{"compound": "CsAu2P", "space_group": "Cmcm", "method": "MACE-MPA-0+D3(BJ) (machine-learned potential)", "heat of formation [eV atom⁻¹]": -0.3}
{"compound": "Ba5P4", "space_group": "Cmce", "system": "Te substituting for P (next to 1 P), 1 in 16", "method": "DFT (r2SCAN)", "remark": "doubtful: a label or description may not fit the structure that was computed", "mean shortest interatomic distance from the doping site [Å]": 3.434}
{"compound": "WP2", "space_group": "C2/m", "system": "N substituting for P (6-fold site), 1 in 24", "method": "hybrid DFT (HSE06)", "substitution energy E_sub [eV]": 2.1}
{"compound": "KNa2AsO4", "space_group": "I-42m", "method": "HSE12", "calculated band-gap energy [eV]": 6.0}
{"compound": "V3WRu2", "space_group": "Cmmm", "system": "(010) surface, 19.1 Å film", "method": "optPBE-vdW", "work function Φ [eV]": 4.9}
{"compound": "MgLa2Al", "space_group": "P4/mmm", "method": "vdW-DF-cx", "remark": "doubtful: it includes the strain energy of another functional's geometry", "heat of formation [eV atom⁻¹]": -0.2}
{"compound": "SnTe", "space_group": "Pnma", "system": "freestanding sheet, 1-layer slab", "method": "r²SCAN+rVV10", "heat of formation [eV atom⁻¹]": -0.1}
{"compound": "cubic perovskite RbMgCl3", "system": "substitutional Sb impurity at the Mg site (SbMg), 1 in every 7 substituted", "method": "PBEsol+D3", "cell spin magnetic moment [μB]": 1, "maximum local spin moment [μB]": 0.574}
{"compound": "Cs2PbGeBr6", "space_group": "I4/mmm", "system": "I substituting for Br, 1 in 18", "method": "hybrid DFT (HSE06)", "substitution energy E_sub [eV]": 0.5}
{"compound": "TaW3S4Se4", "space_group": "Cm", "system": "substitutional Cl impurity at the Se site (ClSe) (site 4 of 4), 1 in every 8 substituted", "method": "GFN1-xTB (tight binding)", "N(E) within ~0.4 eV of E_F [states/eV per atom]": 0.287}
{"compound": "BaPd2Ga", "space_group": "P63/mmc", "method": "DFT (LDA)", "N(E) within ~0.2 eV of E_F [states/eV per atom]": 0.480}
{"compound": "Mg2PtAg3", "space_group": "P2/m", "method": "HISS", "N(E) within ~0.4 eV of E_F [states/eV per atom]": 0.241}
{"compound": "La4AgZn2Al", "space_group": "R-3m", "method": "DFT-PBEsol", "K_0 [GPa]": 54}
{"compound": "MgCd7Te8", "space_group": "Fmm2", "system": "substitutional Sb impurity at the Te site (SbTe) (site 1 of 4), 1 in every 24 substituted", "method": "hybrid DFT (HSE06)", "substitution energy E_sub [eV]": 2.1}
{"compound": "YAlO3", "system": "film, in (010) orientation,, film thickness ~11 Å, plane indexed on the ordered lattice", "method": "DFT (LDA)", "electron affinity (EA) [eV]": 2.9}
{"compound": "CsZnBr3", "space_group": "C2/m", "system": "(001) surface, 17.4 Å film", "method": "HSEsol", "calculated band-gap energy [eV]": 5.1}